ordered InP0.25As0.75 in Pmm2, No. 25, +3.6% biaxial strain in the (001) plane by PET-OMat-S (machine-learned potential) (remark: without LO-TO splitting) -> highest-frequency Γ mode without LO–TO splitting 275 cm^-1
BiRuLa2O6 in R3, No. 146 by WC -> calculated band-gap energy 0.00 eV
As2SiTeO8 in Pm by GW (G0W0@PBE) -> calculated Eg^dir 3.321 eV
ordered In0.5Al0.5As0.75P0.25 in Pm, No. 6 by DFT (PBEsol) -> ΔEf -0.32 eV atom⁻¹
ordered W0.25Mo0.75SSe in P3m1, No. 156, +1.8% shear strain between [11-20] and [1-100] by PBE+D3(BJ) -> mean nearest-neighbour distance 2.450 Å, shortest S–neighbor distance in the first coordination shell 2.398 Å, maximum first-shell bond length around sulfur 2.422 Å
δ′-Ti2N, +2% biaxial strain in the (001) plane by GFN1-xTB (tight binding) -> elastic strain energy 5.704 meV per atom, ⟨σ∥⟩ (tension positive) 3.537 GPa
2H-SnS2, -2.4% biaxial strain in the (0001) plane, other dimensions held by PBE+D3(BJ) -> mean nearest-neighbour distance 2.557 Å, shortest Sn–neighbor distance in the first coordination shell 2.557 Å, maximum first-shell bond length around tin 2.557 Å
Ge2SbVO6 in Amm2, No. 38 by DFT (PBE) -> ΔEf -1.46 eV atom⁻¹
CuNiF3 in R-3c by PBE+U -> maximum atom-resolved spin moment 1.830 μB
CoCu in Pmmn, No. 59 by PET-OMat-S (machine-learned potential) -> atomic volume 11.3 Å3/atom
ZrO2 in P42/nmc, No. 137 by GW (G0W0@LDA) -> calculated band-gap energy 5.80 eV; vs observed: band gap = 5.8 eV (tetragonal)
NiIn2O4 in I4/mmm, No. 139 by PET-OMat-S (machine-learned potential) -> softest optical mode frequency at q = 0 (negative if unstable) -209.5 cm^-1